Calculated properties

Formula; Symmetry; Theory; Remark; Formation energy [eV atom⁻¹]
CrTiSiC3; P3m1, no. 156; vdW-DF2; -; -0.06
W3Fe; Fm-3m, no. 225; HSE06; not the ground state; 0.24
ZrW2N3; Cm, no. 8; HSE06; doubtful: it includes the strain energy of another functional's geometry; -0.68
ZrNb3C4; I4/mmm; HSE06; -; -0.77
V2CuC; R-3m, no. 166; RPA@r2SCAN; -; -0.24
Sc3Si; P63/mmc; PBEsol; -; -0.44
ordered Sn0.2Ge0.4Si0.4; R3m, no. 160; HSE06; doubtful: it includes the strain energy of another functional's geometry; 0.10
TaGa2Al; I4/mmm, no. 139; PBEsol; -; -0.23
Co2Al3RuCu2; I4mm, no. 107; PET-OMat-S (machine-learned potential); doubtful: it relaxed to a cell whose proportions differ from the given one's by over 8%; -0.25
InMnVCl6; P312; LDA; doubtful: it relaxed to a cell whose proportions differ from the given one's by over 8%; -1.40
Sr4CdCuP2As2; Pm; optB88-vdW; doubtful: it includes the strain energy of another functional's geometry; -0.88
In2Ga3As3Bi2; R3m; PET-MAD-S 1.6 (machine-learned potential); -; -0.20
V3In; Cmmm, no. 65; MS-B86bl; -; 0.14
LaIr2SiAs; I4mm, no. 107; PBEsol; -; -0.90
InAl5P3Sb3; P3m1, no. 156; PET-MAD-S 1.6 (machine-learned potential); -; -0.36
potassium thioantimonite; R3m, no. 160; AM05; doubtful: it includes the strain energy of another functional's geometry; -0.87